Computed values

Q: What does DFT-r2SCAN give for Y3Cu2Ga9 (space group C2/m)?
A: The a is 12.83 Å, the cell parameter along the b axis is 9.851 Å and the cell parameter along the c axis is 4.162 Å.